Computed values

When Y2S3 (P2_1/m) is calculated with r2SCAN, the elastic stiffness constant C44 is 32.9 GPa, the elastic stiffness constant C55 is 37.4 GPa, the elastic stiffness constant C66 is 18.6 GPa, the elastic stiffness constant C15 is -0.4 GPa, the elastic stiffness constant C25 is -1.2 GPa and the elastic stiffness constant C35 is -7.3 GPa. When SrRhPdGa2 (P4/nmm) is calculated with r2SCAN, the elastic stiffness constant C11 is 128 GPa, the elastic stiffness constant C12 is 66.7 GPa, the elastic stiffness constant C13 is 93.1 GPa, the elastic stiffness constant C33 is 126 GPa, the elastic stiffness constant C44 is 31.6 GPa and the elastic stiffness constant C66 is 6.2 GPa.